* HfTi4Ni15 (P4/m): r2SCAN compression modulus 210 GPa
* tetragonal Mg$_{12}$Zn$_2$AlMoTe$_{16}$ (I$\bar{4}$2m): r2SCAN+rVV10 compression modulus 40 GPa
* BaIn2Te4 (I422): r2SCAN compression modulus 22 GPa
* tetragonal Ca$_3$Mg$_2$RuO$_3$ (P4/nmm): r2SCAN+rVV10 compression modulus 107 GPa